First-principles data

| Compound | Symmetry | Case | Theory | Remark | Result |
|---|---|---|---|---|---|
| PbNaCsF$_{6}$ | P312 | - | GGA-PBEsol | - | elastic stiffness coefficient c$_{33}$ 22.56 GPa; elastic stiffness coefficient c$_{44}$ 9.39 GPa; Voigt-Reuss-Hill Poisson ratio ν$_{VRH}$ 0.325; longitudinal wave speed c$_{L}$ in a polycrystal 2.634 km/s; isotropic aggregate V$_{S}$ 1.342 km/s; Θ$_{D}$ (elastic) 161.3 K |
| orthorhombic BeZn3SeTeS2 | Pmm2 | - | r²SCAN+D3(BJ) | - | maximum phonon frequency at Γ (simulation cell) 509.0 cm⁻¹; ΔH$_{mix}$ relative to BeZn$_{3}$SeTe$_{3}$ (Pmm2) and BeZn$_{3}$SeS$_{3}$ (Pmm2) 36.81 meV atom⁻¹ |
| SnSH$_{2}$ | Cm | - | r²SCANh | - | computed E$_{g}$^dir 3.272 eV |
| TiGeTe | P4/nmm | - | GGA-PBEsol | - | unit-cell edge length a 3.732 angstrom; c 8.090 angstrom; ρ 7.311 g/cm^3; mean NN distance 2.738 angstrom; average distance between Ge and its 8 nearest neighbours 2.689 angstrom |
| HfBa$_{2}$Se$_{4}$ | I4/mmm | - | SevenNet-l3i5 (machine-learned potential) | without LO-TO splitting | ω$_{max}$(Γ) 211 cm⁻¹ |
| Ti$_{2}$AsS$_{2}$ | C2/m | - | PBEsol+DMFT | - | largest long-lived d-shell local moment in the paramagnetic state 0.175 Bohr magnetons; maximum equal-time d-shell moment 1.535 Bohr magnetons; quasiparticle mass renormalization 1.195 |
| In5NP3As | Imm2 | -1% uniaxial strain along [100] | HSE | - | computed E$_{g}$^dir 0.484 eV |
| MgCu2Ga | P4/mmm | +3.6% shear strain between [100] and [001] | SevenNet-l3i5 (machine-learned potential) | - | wavenumber of the lowest-lying optical phonon at the Brillouin zone centre (negative if imaginary) 104.6 cm⁻¹ |
| Pt$_{3}$TiSc$_{2}$ | Immm | - | GGA-PBEsol | - | Θ$_{D}$ (elastic) 282.6 K |
| ZrScP$_{2}$ | P4/mmm | - | DFT-LDA | - | electronic density of states near the Fermi level (within about 0.2 eV) 0.363 states/eV per atom; mean magnitude of the group velocity on the Fermi surface 6.761 10⁵ m/s |
| Zn$_{2}$Cd$_{2}$MgSe$_{5}$ | Imm2 | - | optB88-vdW | - | computed E$_{g}$^dir 1.017 eV |
| GaNaH | R-3m | - | MACE-MPA-0 (machine-learned potential) | - | Hill shear modulus 17.38 GPa; Young's modulus E in the Hill approximation 43.76 GPa; elastic stiffness coefficient c$_{11}$ 55.23 GPa; elastic stiffness coefficient c$_{12}$ 22.46 GPa; elastic stiffness coefficient c$_{13}$ 19.07 GPa; elastic stiffness coefficient c$_{33}$ 43.32 GPa |